Computed values

compound & symmetry & method & ΔE$_{f}$ [eV atom⁻¹] & measured \\
\hline
SrSiS$_{3}$ & Cmce & r²SCAN+rVV10 & -1.49 & - \\
tetrarooseveltite (BiAsO$_{4}$) & - & DFT-r2SCAN & -1.43 & BiAsO4 (phase not stated): formation enthalpy -795.21 kJ/mol (298.15 K) \\
high-temperature tetragonal NbO(PO$_{4}$) & - & DFT-r2SCAN & -2.69 & - \\
larnite (Ca$_{2}$SiO$_{4}$) & - & DFT-r2SCAN & -3.31 & formation enthalpy -538 kcal/mol (β, single crystal, 298 K) \\
Zn2ZrO4 & R-3m & r²SCAN+rVV10 & -2.43 & - \\
Li$_{2}$BaCd$_{2}$Ge$_{2}$ & R$\bar{3}$m & r²SCAN+rVV10 & -0.42 & - \\
RbAu5 & P6/mmm & DFT-r2SCAN & -0.21 & - \\
TiPt5Si & P4/mmm & DFT-PBEsol & -0.87 & - \\
Nb2RuH2 & I4/mmm & DFT-PBE & -0.18 & - \\
LaSn & Cmcm & r²SCAN+rVV10 & -0.94 & - \\
YBiTe6 & Amm2 & r²SCAN+rVV10 & -0.57 & - \\
Li$_{2}$C$_{3}$O$_{6}$(OH)$_{2}$ & C2/m & r²SCAN+D4 & -1.47 & - \\